First-principles data

With r²SCAN+U, we obtain for KFeI4 (I41/a) a total magnetic moment per atom of 0.00 μ_B/atom.
With DFT-PBE, we obtain for Zr2Mn (I4/mcm) a total magnetic moment per atom of 0.00 μ_B/atom.